Simulation summary

We ran GLLB-SC on Zn4SeTe2S (Cm) (uniaxially strained by +1.6% along [001]) and found that its directional harmonic mean hole mass ⟨1/m_h*⟩⁻¹ is 0.302 m_0.
We ran SOGGA on MoRu2Co (Pmm2) and found that its cell volume per atom is 12.9 A^3/atom.
When AlW5 (C2/m) is calculated with PET-OMAD-S (machine-learned potential), the lowest zone-centre optic mode frequency (negative when imaginary) is 113.3 cm^-1.
When SrIn2O4 (strontium indate) (Ama2) (+0.75% (001) biaxial strain) is calculated with HSE, the theoretical minimum direct band gap is 2.827 eV. In experiments on unstrained SrIn2O4 (tunnel structure, Pnma), the band gap is 3.6 eV.
We ran MACE-MPA-0 (machine-learned potential) on Mg2Ru3O8 (C2/m) and found that its lowest zone-centre optic mode frequency (negative when imaginary) is 97.76 cm^-1.
We ran r²SCAN on In2AlSe4 (I-4) (+1.5% (001) biaxial strain) and found that its cell volume per atom is 29.4 A^3/atom.
When PtFe2CoNi (P4mm) is calculated with HISS, the N(E) within ~0.2 eV of E_F is 0.271 states/eV per atom, the spin polarization near E_F is -19.41 % and the maximum local spin moment is 3.441 Bohr magnetons.
We ran vdW-DF-cx on MnFe2Ni (P4/mmm) (remark: doubtful) and found that its N(E) within ~0.2 eV of E_F is 1.110 states/eV per atom, its average Fermi velocity is 3.030 10⁵ m/s, its spin polarization near E_F is 7.84 % and its maximum local spin moment is 1.779 Bohr magnetons.
We ran PET-MAD-S 1.6+D3(BJ) (machine-learned potential) on C34H20F4O2 (P-1) and found that its lowest zone-centre optic mode frequency (negative when imaginary) is 46.56 cm^-1.
When Hf2TiS4Se2 (Cm) (-0.5% (001) biaxial strain) is calculated with HSE06+D3, the theoretical minimum direct band gap is 1.085 eV, the energy difference ΔE with respect to the unstrained lattice is 0.730 meV/atom and the direction-averaged in-plane stress σ_ip (positive for tension) is -0.829 GPa.
We ran r²SCAN on Mg6Pd8SbAs (P2/m) (+0.5% (001) biaxial strain) and found that its d_max from As to its first coordination shell is 2.742 angstrom and its strain component in the direction normal to (001) is -0.356 %.
We ran r²SCAN on Ag4Sn (R-3m) and found that its bulk modulus B_0 is 83 GPa.
When Sr4PdCuZn2 (P-6m2) (with the lattice vectors of Ba4PdCuZn2) is calculated with BEEF-vdW, the N(E) within ~0.2 eV of E_F is 0.749 states/eV per atom.
We ran HSE on Rh2Cd3 (P-3m1) and found that its theoretical bandgap is 0.00 eV.
When Ni5Al3 (P3m1) (spins ferromagnetic) is calculated with GGA-PBEsol, the N(E) within ~0.4 eV of E_F is 0.988 states/eV per atom, the spin polarization near E_F is -33.79 % and the maximum local spin moment is 0.616 Bohr magnetons.
We ran r²SCAN on Sn5Pb4Si3 (P3m1) (at 2 GPa) and found that its unit cell dimension a is 4.443 angstrom, its c lattice constant is 22.25 angstrom, its mass density is 6.578 g cm⁻³, its nearest-neighbor distance averaged over all atoms is 2.683 angstrom, its shortest Pb–X distance (X in the first shell) is 2.678 angstrom and its d_max from Pb to its first coordination shell is 2.952 angstrom.
We ran BEEF-vdW on CaCe2O4 (Fd-3m) and found that its maximum local spin moment is 0.971 Bohr magnetons.
We ran GFN1-xTB (tight binding) on Ga2Al4P5As (P3m1) (-4.5% (0001) biaxial strain) and found that its energy difference ΔE with respect to the unstrained lattice is 45.56 meV/atom and its direction-averaged in-plane stress σ_ip (positive for tension) is -8.128 GPa.
We ran r²SCAN on Ba3Ni2O6 (I4/mmm) ((100) biaxial strain, ε_∥ = -2.4%, ε_⊥ = 0) (remark: doubtful: two programs disagree under PBEsol) and found that its energy difference ΔE with respect to the unstrained lattice is 14.56 meV/atom.
When Rb2CrCl2Br2 (I4/mmm) (spins ferromagnetic) is calculated with AM05, the net magnetization is 0.57 μB/atom.
We ran rMS-RPBEl on MgZnGaAl2 (I4mm) (remark: doubtful: it includes the strain energy of another functional's geometry) and found that its formation enthalpy is -0.05 eV per atom.
When UFeSe3 (Cmcm) is calculated with PBEsol+SOC (remark: doubtful), the net magnetization is 0.41 μB/atom.
We ran LDA on TiS2 (titanium disulfide) (Pa-3) and found that its polycrystalline shear wave velocity is 3.118 km s⁻¹ and its Debye temperature Θ_D from the average sound velocity is 406.4 K. In the lab, TiS2 (P-3m1) shows a Debye temperature of 234 K (calorimetric, from T^3 term, counting one atom per mole, low-temperature heat capacity).
We ran evGW0@r2SCAN on InSc3N4 (R3m) (+3.6% (0001) biaxial strain) and found that its theoretical bandgap is 2.49 eV.